First-principles data

PBEsol predicts that ordered Cu2NiSi0.5Ge0.5O5 [Cm] (remark: doubtful) has a Cu2NiSiO5–Cu2NiGeO5 mixing energy (C2/m endmembers as reference) of 0.941 meV/atom.